{"formula": "beta-Ag2MoO4", "xc": "the study of doping limits (r2SCAN, against HSE06's band edges)", "n-type doping limit below the conduction-band bottom [eV]": 1.65}
{"formula": "CdSb2O6", "sg": "P4_2/mnm", "xc": "the study of doping limits (r2SCAN, against HSE06's band edges)", "n-type doping limit below the conduction-band bottom [eV]": -1.05, "p-type doping limit above the valence-band top [eV]": 1.91}
{"formula": "K3NaSn4O6", "sg": "R3", "xc": "the study of doping limits (r2SCAN+rVV10, against HSE06's band edges)", "n-type doping limit below the conduction-band bottom [eV]": 0.57}
{"formula": "Ag3SbSe4", "sg": "I-42m", "xc": "the study of doping limits (r2SCAN+rVV10, against HSE06's band edges)", "n-type doping limit below the conduction-band bottom [eV]": 0.09}
{"formula": "SrCaO2", "sg": "P4/mmm", "xc": "the study of doping limits (r2SCAN, against HSE06's band edges)", "n-type doping limit below the conduction-band bottom [eV]": 0.35, "p-type doping limit above the valence-band top [eV]": 0.15}
{"formula": "ZnGaPS", "sg": "R3m", "xc": "the study of doping limits (r2SCAN+rVV10, against HSE06's band edges)", "n-type doping limit below the conduction-band bottom [eV]": 0.72}
{"formula": "Zr2N2Se", "sg": "Immm", "xc": "the study of doping limits (r2SCAN, against HSE06's band edges)", "n-type doping limit below the conduction-band bottom [eV]": -0.40}
{"formula": "Ag7PSe6 argyrodite", "xc": "the study of doping limits (r2SCAN, against HSE06's band edges)", "n-type doping limit below the conduction-band bottom [eV]": 0.11}
{"formula": "BaZrO3", "sg": "P6_3/mmc", "xc": "the study of doping limits (r2SCAN, against HSE06's band edges)", "n-type doping limit below the conduction-band bottom [eV]": 0.02}
{"formula": "RbScTe2", "sg": "P6_3/mmc", "xc": "the study of doping limits (r2SCAN+rVV10, against HSE06's band edges)", "n-type doping limit below the conduction-band bottom [eV]": -0.63, "p-type doping limit above the valence-band top [eV]": -0.77}
{"formula": "Cs6Mg5RuBr18", "sg": "P-31m", "xc": "the study of doping limits (r2SCAN+rVV10, against HSE06's band edges)", "n-type doping limit below the conduction-band bottom [eV]": 2.58}
{"formula": "CdIn4P4Se", "sg": "R3m", "xc": "the study of doping limits (r2SCAN+rVV10, against HSE06's band edges)", "n-type doping limit below the conduction-band bottom [eV]": -0.11, "p-type doping limit above the valence-band top [eV]": 0.47}
{"formula": "KBiO3", "sg": "P6_322", "xc": "the study of doping limits (r2SCAN, against HSE06's band edges)", "n-type doping limit below the conduction-band bottom [eV]": -1.33}
{"formula": "Ru4SeS7", "sg": "R-3", "xc": "the study of doping limits (r2SCAN, against HSE06's band edges)", "n-type doping limit below the conduction-band bottom [eV]": -1.34, "p-type doping limit above the valence-band top [eV]": -0.22}
{"formula": "NaAg2Mg2Ga3S8", "sg": "P2", "xc": "the study of doping limits (r2SCAN, against HSE06's band edges)", "n-type doping limit below the conduction-band bottom [eV]": 0.88, "p-type doping limit above the valence-band top [eV]": 0.67, "lower doping limit [eV]": 0.67}
{"formula": "BaAu2O4", "sg": "I4_1/a", "xc": "the study of doping limits (r2SCAN, against HSE06's band edges)", "n-type doping limit below the conduction-band bottom [eV]": -0.36}
{"formula": "Mg10Sb2Te7", "sg": "R-3m", "xc": "the study of doping limits (r2SCAN+rVV10, against HSE06's band edges)", "n-type doping limit below the conduction-band bottom [eV]": 0.01}
{"formula": "AlSb", "sg": "F-43m", "xc": "the study of doping limits (r2SCAN+rVV10, against HSE06's band edges)", "n-type doping limit below the conduction-band bottom [eV]": 0.00}
{"formula": "K3TaNb2O9", "sg": "P3m1", "xc": "the study of doping limits (r2SCAN, against HSE06's band edges)", "n-type doping limit below the conduction-band bottom [eV]": -0.90}
{"formula": "AgPt2Se4", "sg": "P2/m", "xc": "the study of doping limits (r2SCAN, against HSE06's band edges)", "n-type doping limit below the conduction-band bottom [eV]": -0.49, "p-type doping limit above the valence-band top [eV]": 0.10}
{"formula": "KAc3GeTe3", "sg": "P2_1/m", "xc": "the study of doping limits (r2SCAN+rVV10, against HSE06's band edges)", "n-type doping limit below the conduction-band bottom [eV]": -0.85, "p-type doping limit above the valence-band top [eV]": 0.55}
{"formula": "λ-Ta2O5", "xc": "the study of doping limits (r2SCAN, against HSE06's band edges)", "n-type doping limit below the conduction-band bottom [eV]": -0.15}
{"formula": "Ba9Zr8TeO27", "sg": "Cm", "xc": "the study of doping limits (r2SCAN, against HSE06's band edges)", "n-type doping limit below the conduction-band bottom [eV]": 1.49}
{"formula": "AgAu6Sc7O14", "sg": "P6_3/m", "xc": "the study of doping limits (r2SCAN, against HSE06's band edges)", "n-type doping limit below the conduction-band bottom [eV]": 1.94, "p-type doping limit above the valence-band top [eV]": -1.33}
{"formula": "Mg6SeS5", "sg": "C2/m", "xc": "the study of doping limits (r2SCAN, against HSE06's band edges)", "n-type doping limit below the conduction-band bottom [eV]": 0.05, "p-type doping limit above the valence-band top [eV]": 0.23}
{"formula": "Zn2InAl3Se8", "sg": "P1", "xc": "the study of doping limits (r2SCAN+rVV10, against HSE06's band edges)", "n-type doping limit below the conduction-band bottom [eV]": 0.82, "p-type doping limit above the valence-band top [eV]": 0.78, "lower doping limit [eV]": 0.78}
{"formula": "Li4CdGe2Te2Se5", "sg": "P1", "xc": "the study of doping limits (r2SCAN+rVV10, against HSE06's band edges)", "n-type doping limit below the conduction-band bottom [eV]": 0.96, "p-type doping limit above the valence-band top [eV]": 0.93, "lower doping limit [eV]": 0.93}
{"formula": "cubic perovskite SrSiO3", "xc": "the study of doping limits (r2SCAN, against HSE06's band edges)", "n-type doping limit below the conduction-band bottom [eV]": 0.60, "p-type doping limit above the valence-band top [eV]": 0.87}
{"formula": "Rb2MoS4", "sg": "Pnma", "xc": "the study of doping limits (r2SCAN+rVV10, against HSE06's band edges)", "n-type doping limit below the conduction-band bottom [eV]": -1.15}
{"formula": "SiSe2", "sg": "P2_1/c", "xc": "the study of doping limits (r2SCAN+rVV10, against HSE06's band edges)", "n-type doping limit below the conduction-band bottom [eV]": -0.23, "p-type doping limit above the valence-band top [eV]": -0.57}
{"formula": "CaAlSnN3", "sg": "Cc", "xc": "the study of doping limits (r2SCAN, against HSE06's band edges)", "n-type doping limit below the conduction-band bottom [eV]": 0.78, "p-type doping limit above the valence-band top [eV]": 1.39, "lower doping limit [eV]": 0.78}
{"formula": "zinc-blende BP", "sg": "F-43m", "xc": "the study of doping limits (r2SCAN+rVV10, against HSE06's band edges)", "n-type doping limit below the conduction-band bottom [eV]": -1.00, "p-type doping limit above the valence-band top [eV]": -0.96}